r2SCAN with the coupling to phonons gives tetragonal LuIr$_2$Si$_2$ in P4/nmm a linear specific heat coefficient at the r2SCAN level of 7.55 mJ/(mol K²). r2SCAN with the coupling to phonons gives orthorhombic CaGa in Cmcm a linear specific heat coefficient at the r2SCAN level of 3.32 mJ/(mol K²). r2SCAN with the coupling to phonons gives tetragonal RbIr$_2$As$_2$ in I4/mmm a linear specific heat coefficient at the r2SCAN level of 3.88 mJ/(mol K²). r2SCAN with the coupling to phonons predicts that orthorhombic Nb$_2$MoGe in Ama2 has a linear specific heat coefficient at the r2SCAN level of 4.98 mJ/(mol K²). r2SCAN with the coupling to phonons gives tetragonal LiPdH in I4$_1$md a linear specific heat coefficient at the r2SCAN level of 2.50 mJ/(mol K²). r2SCAN with the coupling to phonons gives Mg9AgSi5 in I-4 a linear specific heat coefficient at the r2SCAN level of 10.66 mJ/(mol K²). r2SCAN with the coupling to phonons predicts that orthorhombic Zr$_3$NiIr$_2$Bi$_3$ in Imm2 has a linear specific heat coefficient at the r2SCAN level of 13.79 mJ/(mol K²). r2SCAN with the coupling to phonons predicts that cubic Rh$_3$BiH in Pm$\bar{3}$m has a linear specific heat coefficient at the r2SCAN level of 10.99 mJ/(mol K²). r2SCAN with the coupling to phonons gives tetragonal Li$_3$Al in I4/mmm a linear specific heat coefficient at the r2SCAN level of 5.10 mJ/(mol K²). r2SCAN with the coupling to phonons gives hexagonal ZrBeB in P$\bar{6}$m2 a linear specific heat coefficient at the r2SCAN level of 3.47 mJ/(mol K²). r2SCAN with the coupling to phonons predicts that Li2RhIn in F-43m has a linear specific heat coefficient at the r2SCAN level of 3.98 mJ/(mol K²). r2SCAN with the coupling to phonons predicts that orthorhombic Zr$_2$Nb$_2$MoAl in Ama2 has a linear specific heat coefficient at the r2SCAN level of 34.02 mJ/(mol K²).